Simulation summary

[r2SCAN] Mg2Pd3Au3 (Pmmm): volume = 16.1 Å³ per atom
[r2SCAN] Li2PbSiSe4 (No. 8): volume = 23.7 Å³ per atom
[r2SCAN] Zr3Mn2Pt (P4/mmm): volume = 18.6 Å³ per atom
[r2SCAN+rVV10] K2TiSb2S6 (C2/m): volume = 25.5 Å³ per atom
[r2SCAN] ZrPd7Al2 (No. 139): volume = 16.0 Å³ per atom
[r2SCAN] Au7Ge (Fm-3m): volume = 17.6 Å³ per atom
[r2SCAN+rVV10] C18H12Cl2MnN6 (No. 2): volume = 11.0 Å³ per atom
[r2SCAN+rVV10] SrCaBiI (No. 166): volume = 40.5 Å³ per atom